bare Mo(110), surface Mo atom (bonded to 10 Mo, and to C of the adsorbate; level with the adsorbate-free surface's top heavy atom; one of 3 alike) beside reacted AlMe2(OiPr) (split into C4H10AlO (on Mo) and CH3 (on Mo)), coverage 0.89 per nm² | r²SCAN on r²SCAN+rVV10 geometries (remark: other products may be lower) | Bader charge on Mo in the ground state: 0.13 e | QTAIM charge of Mo in the presence of the core hole, including the hole's charge: -0.31 e | highest minus lowest initial-state Mo 3d5/2 core-level shift (CLS) among like atoms: 0.07 eV